First-principles data

A surface Al atom (bonded to 3 O, and to C of the adsorbate; 0.1 Å below the adsorbate-free surface's top heavy atom) beside intact adsorbed AlMe3 on clean amorphous Al2O3 (coverage = 0.90/nm2) was studied in PBEsol ΔSCF on r²SCAN+rVV10 geometries (remark: its lab check passed, but had no case like this; one small patch, and a learned potential made the glass; its calibration, in a metal, may not carry over; at best metastable, as a reacted form is lower), where its core-level Al 2p3/2 binding energy (from the vacuum level of the adsorbate-free surface, calibrated to one measured line) equals 79.35 eV.